{"formula": "CaIn2SrCl6", "sg": "No. 146", "xc": "LDA", "remark": "doubtful: it includes the strain energy of another functional's geometry", "ΔHf [eV per atom]": -1.88}
{"formula": "Sb3AsN12", "sg": "R3m", "xc": "rev-vdW-DF2", "cell volume per atom [Å³/atom]": 16.4}